Simulation summary

[r2SCAN] Hf₉N₁₀ [P2/m]: density = 12.59 g/cm^3, atomisation energy per atom = 7.41 eV atom⁻¹, DOS(EF) = 0.262 per eV per atom
[r2SCAN] GaAl₈N₉ [P3m1]: average volume per atom = 10.5 Å³ per atom